First-principles data

[HSE] La2BiO2 (I4/mmm, no. 139), +1.6% isotropic strain within the (001) plane: V/N = 24 Å3/atom
[LDA] Sc2AlGaN4 (R3m, no. 160): V/N = 10 Å3/atom
[GGA-PBEsol] Ba2TiSnO6 (Amm2, no. 38): V/N = 13 Å3/atom
[r²SCAN+SOC] Ag2Pd3Zn (P4/mmm): V/N = 15 Å3/atom
[r²SCAN+rVV10] GeSi7 (P-4m2, no. 115), uniaxial strain ∥ [001]: -3%: V/N = 20 Å3/atom
[PET-OMat-S+D3(BJ) (machine-learned potential)] TeSe3O8 (Ama2, no. 40): V/N = 15 Å3/atom
[rVV10] Sr4Te2Br3Cl (Cm): V/N = 35 Å3/atom
[r²SCAN] CrCuTe4 (P2/m, no. 10), +3% isotropic strain within the (100) plane: V/N = 28 Å3/atom
[r²SCAN] WV2 (Fd-3m, no. 227): V/N = 14 Å3/atom
[r²SCAN] Cu2Al2S3Te (C2, no. 5), +1.5% isotropic strain within the (100) plane: V/N = 21 Å3/atom
[rev-vdW-DF2] CaPS2Br (C2/m, no. 12): V/N = 25 Å3/atom
[GGA-PBEsol] In4NSb3 (Pmm2, no. 25): V/N = 29 Å3/atom
[r²SCAN+rVV10] BaAu2AlGe (F222, no. 22): V/N = 23 Å3/atom
[HSE] Ga5N3P2 (R3m, no. 160): V/N = 15 Å3/atom
[r²SCAN] CsC (P-62m, no. 189): V/N = 32 Å3/atom
[PET-OMat-S (machine-learned potential)] AlBN2 (R3m, no. 160), uniaxial strain ∥ [0001]: +0.75%: V/N = 8 Å3/atom